Computed values

At the PET-MAD-S 1.6+D3(BJ) (machine-learned potential) level, Ba2SnPbO6 (space group Fm-3m, #225) ((001) in-plane biaxial strain of +2%) shows an E(ε) − E(0) of 10.45 meV atom⁻¹ and a mean in-plane stress (negative in compression) of 5.370 GPa.
At the EAM (force field) level, FePtNi2 (space group R-3m) (-1% uniaxial strain along [0001]) shows an E(ε) − E(0) of 0.799 meV atom⁻¹ and a uniaxial tensile stress (negative in compression) of -2.149 GPa.
According to SevenNet-l3i5 (machine-learned potential), Zn4WO7 (space group F-43m, #216) ((111) in-plane biaxial strain of +2%) has an E(ε) − E(0) of 6.761 meV atom⁻¹ and a mean in-plane stress (negative in compression) of 3.978 GPa.
According to PBEsol, 10H-zinc sulphide (space group P63mc, #186) ((10-10) in-plane biaxial strain of +0.8%) has an E(ε) − E(0) of 0.868 meV atom⁻¹ and a mean in-plane stress (negative in compression) of 1.054 GPa.
At the PBE level, CdZnS2 (space group P3m1, #156) ((11-20) in-plane biaxial strain of -2%) shows an E(ε) − E(0) of 5.295 meV atom⁻¹ and a mean in-plane stress (negative in compression) of -1.848 GPa.
At the MACE-MPA-0 (machine-learned potential) level, Fe2Co3Ni3 (space group P4mm, #99) (+3% (001) biaxial strain, out-of-plane dimension fixed) shows an E(ε) − E(0) of 21.56 meV atom⁻¹ and a mean in-plane stress (negative in compression) of 9.693 GPa.
At the PET-OMAD-S+D3(BJ) (machine-learned potential) level, niobium(V) oxide (space group P21/m, #11) (uniaxial strain ∥ [100]: +1.2%) shows an E(ε) − E(0) of 0.695 meV atom⁻¹ and a uniaxial tensile stress (negative in compression) of 1.467 GPa.
At the PBE+D3(BJ) level, MoCrS4 (space group P-6m2, #187) (+2.4% (0001) biaxial strain, out-of-plane dimension fixed) shows an E(ε) − E(0) of 15.62 meV atom⁻¹ and a mean in-plane stress (negative in compression) of 6.016 GPa.
According to rigid-ion Morse (force field), magnesium ferrite (space group I41/amd, #141) (uniaxial [100] strain of -2.4%, laterally clamped) (remark: doubtful) has an E(ε) − E(0) of 5.515 meV atom⁻¹ and a uniaxial tensile stress (negative in compression) of -7.253 GPa.
According to PET-MAD-S 1.6 (machine-learned potential), Cd3ZnS4 (space group Pm, #6) ((001) in-plane biaxial strain of -1%) has an E(ε) − E(0) of 1.559 meV atom⁻¹ and a mean in-plane stress (negative in compression) of -1.059 GPa.
At the PBE level, In2Ga2NAs3 (space group Pm, #6) ((100) in-plane biaxial strain of -0.5%) shows an E(ε) − E(0) of 0.471 meV atom⁻¹ and a mean in-plane stress (negative in compression) of -0.664 GPa.
At the PBE+D3(BJ) level, GaAlP2 (space group P-4m2, #115) (uniaxial strain ∥ [100]: -1.5%) shows an E(ε) − E(0) of 1.894 meV atom⁻¹ and a uniaxial tensile stress (negative in compression) of -2.015 GPa.
According to SevenNet-0 (machine-learned potential), Fe3Co3S8 (space group R-3m, #166) ((0001) in-plane biaxial strain of +3%) has an E(ε) − E(0) of 10.79 meV atom⁻¹ and a mean in-plane stress (negative in compression) of 3.944 GPa.
At the MACE-MPA-0 (machine-learned potential) level, PdPt3Si4 (space group Amm2) (+2% uniaxial strain along [010]) shows an E(ε) − E(0) of 2.085 meV atom⁻¹ and a uniaxial tensile stress (negative in compression) of 2.338 GPa.
According to PET-OMAD-S (machine-learned potential), Sn3GeSi3 (space group Cm) (+1.5% shear strain between [001] and [010]) has an E(ε) − E(0) of 0.548 meV atom⁻¹ and a shear stress component of 0.450 GPa.
At the PET-OMAD-S (machine-learned potential) level, alpha-tellurium dioxide (space group P41212, #92) (uniaxial strain ∥ [110]: -1.2%) shows an E(ε) − E(0) of 0.840 meV atom⁻¹ and a uniaxial tensile stress (negative in compression) of -1.567 GPa.
At the GFN1-xTB (tight binding) level, InGaN2 (space group P3m1, #156) ((0001) in-plane biaxial strain of +1.2%) shows an E(ε) − E(0) of 2.011 meV atom⁻¹ and a mean in-plane stress (negative in compression) of 1.868 GPa.
At the PET-MAD-S 1.6 (machine-learned potential) level, SrPSe3 (space group P21/c) (+1.5% biaxial strain in the (001) plane, other dimensions held) shows an E(ε) − E(0) of 2.355 meV atom⁻¹ and a mean in-plane stress (negative in compression) of 0.878 GPa.
According to PET-OMat-S+D3(BJ) (machine-learned potential), MoSSe (space group P-6m2, #187) ((0001) in-plane biaxial strain of -0.75%) has an E(ε) − E(0) of 1.545 meV atom⁻¹ and a mean in-plane stress (negative in compression) of -1.820 GPa.
At the PET-OMAD-S (machine-learned potential) level, NiCu4 (space group C2/m) (+3% biaxial strain in the (001) plane, other dimensions held) shows an E(ε) − E(0) of 20.87 meV atom⁻¹ and a mean in-plane stress (negative in compression) of 9.311 GPa.
According to WC, Ga5PAs4 (space group I-4, #82) ((001) in-plane biaxial strain of +0.75%) has an E(ε) − E(0) of 0.884 meV atom⁻¹ and a mean in-plane stress (negative in compression) of 0.856 GPa.
According to MACE-MPA-0 (machine-learned potential), Ti2TaCo6Al3 (space group Pmm2) (+0.5% biaxial strain in the (001) plane) has an E(ε) − E(0) of 0.482 meV atom⁻¹ and a mean in-plane stress (negative in compression) of 1.192 GPa.
According to PBEsol, KMgP (space group P4/nmm, #129) ((110) in-plane biaxial strain of -1.5%) has an E(ε) − E(0) of 2.799 meV atom⁻¹ and a mean in-plane stress (negative in compression) of -1.223 GPa.
At the PET-OMat-S (machine-learned potential) level, B27 iron monoboride ((001) in-plane biaxial strain of +1.6%) shows an E(ε) − E(0) of 5.529 meV atom⁻¹ and a mean in-plane stress (negative in compression) of 6.817 GPa.